According to r²SCAN, AlCu5Ni6 in Immm (uniaxial strain ∥ [010]: +2%, transverse dimensions constant) has a density of states within about 0.4 eV of the Fermi level of 1.034 states/eV per atom, an energy relative to the unstrained cell of 2.818 meV/atom and a uniaxial stress, positive in tension of 4.233 GPa.
At the MACE-MPA-0 (machine-learned potential) level, CoHf6Se2 in P-62m (+0.8% strain applied along the [1-100] axis) shows a volume of 19.0 Å³ per atom.
At the r²SCAN level, Zn2HgBa in R3m (remark: doubtful) shows a volume of 26.6 Å³ per atom.
At the PBEsol+D3(BJ) level, CaCuOS in P4/nmm (remark: doubtful) shows a density of states within about 0.2 eV of the Fermi level of 0.837 states/eV per atom.
At the HSE06+D3(BJ) level, C18H12AuS12 in P-1 shows a calculated band gap of 0.00 eV.
At the vdW-DF-cx level, HfNb3O8 in Pmmm (+1% strain applied along the [100] axis) shows a density of states within about 0.4 eV of the Fermi level of 0.487 states/eV per atom.
According to r²SCAN, BaCaScTiO6 in F-43m has a formation energy of -3.19 eV per atom.
At the MVS level, VCa2O4 in I4/mmm shows a density of states within about 0.2 eV of the Fermi level of 0.271 states/eV per atom, a spin polarisation near the Fermi level of 87.59 % and a largest spin moment on one atom of 0.947 μB.
At the GAM level, In2B2PAs3 in Cm (+1.5% biaxial strain in the (010) plane) shows a volume of 20.7 Å³ per atom.
At the LDA level, Fe6AlGaSi4 in P6/mmm shows a density of states within about 0.4 eV of the Fermi level of 0.600 states/eV per atom, a spin polarisation near the Fermi level of -50.45 % and a largest spin moment on one atom of 1.593 μB.
At the HSE06 level, ordered Hg0.5Mg0.5Se0.5Te0.5 in Pmn21 shows a calculated band gap of 1.04 eV.
According to HISS, Cu5Co6Nb in Cmmm (remark: doubtful: it relaxed to a cell whose proportions differ from the given one's by over 8%) has a volume of 12.8 Å³ per atom.